{"compound": "monoclinic CaO8P2Sn", "space_group": "C2/m", "method": "PBEsol", "mean electron effective mass [electron masses]": 0.66}
{"compound": "tetragonal AgCl2Li", "space_group": "P-4m2", "method": "AM05", "mean electron effective mass [electron masses]": 0.42}
{"compound": "MgPbP2O8", "space_group": "C2/m", "method": "r2SCAN", "mean electron effective mass [electron masses]": 0.73}
{"compound": "monoclinic GeMg2N4Sn", "space_group": "Pc", "method": "TASK", "mean electron effective mass [electron masses]": 0.27}
{"compound": "tetragonal MgO4Sn3", "space_group": "I4mm", "method": "mBJ", "mean electron effective mass [electron masses]": 0.38}
{"compound": "monoclinic BaBi2O3S3", "space_group": "Cm", "method": "TASK", "mean electron effective mass [electron masses]": 0.35}
{"compound": "tetragonal As2BaBe2", "space_group": "I4/mmm", "method": "SCAN", "mean electron effective mass [electron masses]": 0.50}
{"compound": "triclinic AgInMnS3", "space_group": "P1", "method": "r2SCAN", "mean electron effective mass [electron masses]": 0.23}